Calculated properties

the copper/CdZnTe2(001) interface was studied in DFT-r2SCAN, where its interface energy E_int equals 1.10 J/m^2.
Within DFT-r2SCAN, MgZrO3 (space group R-3) (partner: Ru(0001), face: (0 1 5)) is found to have a r²SCAN adhesion energy per unit area on ruthenium (0001) of 0.84 J/m^2.